Q: What does r²SCAN give for Sc8CAs3Se4 [R-3m, #166]?
A: The wavelength (dip in reflectance) is 410 nm and the reflectance (dip in reflectance) is 31 %.

Q: What does r²SCAN give for Cu2HfMg [Fm-3m, #225]?
A: The wavelength (dip in reflectance) is 500 nm and the reflectance (dip in reflectance) is 37 %.

Task: estimate the r²SCAN result for Pd2CaBaP2 [P-3m1, #164].
Answer: wavelength (dip in reflectance) 510 nm and reflectance (dip in reflectance) 31 %

Task: estimate the r²SCAN result for klockmannite CuSe.
Answer: wavelength (dip in reflectance) 430 nm and reflectance (dip in reflectance) 14 %

Task: estimate the r²SCAN result for BiSc2N [P4/nmm, #129].
Answer: wavelength (dip in reflectance) 690 nm and reflectance (dip in reflectance) 40 %

Q: What does r²SCAN give for TbCuSi [P63/mmc]?
A: The wavelength (dip in reflectance) is 460 nm and the reflectance (dip in reflectance) is 30 %.

Task: estimate the r²SCAN result for Bi2La2O7 [Fd-3m, #227].
Answer: wavelength (dip in reflectance) 470 nm and reflectance (dip in reflectance) 16 %

Q: What does r²SCAN give for Ga2Rh4MgSc [P4/mmm, #123]?
A: The wavelength (dip in reflectance) is 460 nm and the reflectance (dip in reflectance) is 41 %.

Task: estimate the r²SCAN result for CuZr4Mg [P4/mmm, #123].
Answer: wavelength (dip in reflectance) 560 nm and reflectance (dip in reflectance) 55 %

Task: estimate the r²SCAN result for Zr8C5N3 [R-3m, #166].
Answer: wavelength (dip in reflectance) 620 nm and reflectance (dip in reflectance) 21 %

Task: estimate the r²SCAN result for La2Y2Pt3 [I213].
Answer: wavelength (dip in reflectance) 430 nm and reflectance (dip in reflectance) 22 %

Q: What does r²SCAN give for VCrCoIr [Pmmm]?
A: The wavelength (dip in reflectance) is 440 nm and the reflectance (dip in reflectance) is 61 %.

Task: estimate the r²SCAN result for In3PdNi2Y3 [P-62m, #189].
Answer: wavelength (dip in reflectance) 600 nm and reflectance (dip in reflectance) 48 %

Task: estimate the r²SCAN result for CuNiCaP2 [I-4m2, #119].
Answer: wavelength (dip in reflectance) 540 nm and reflectance (dip in reflectance) 38 %

Task: estimate the r2SCAN+rVV10 result for Ag3NaCl6 [Cmmm, #65].
Answer: wavelength (dip in reflectance) 700 nm and reflectance (dip in reflectance) 7 %

Task: estimate the r2SCAN+rVV10 result for SnGaAg2Te4 [Fmm2, #42].
Answer: wavelength (dip in reflectance) 670 nm and reflectance (dip in reflectance) 25 %